First-principles data

| Crystal | Symmetry | Case | Functional | Result |
|---|---|---|---|---|
| TiGePTe2 | - | 2D sheet, ε_biax = -1% in plane | r2SCAN meta-GGA | calculated energy band gap 0.00 eV |
| triclinic lanthanum lutetium scandium oxide (La4LuSc3O12) | P-1, triclinic | ε_[001] = +2%, uniaxial | HSE06 hybrid DFT | calculated smallest direct gap 5.883 eV |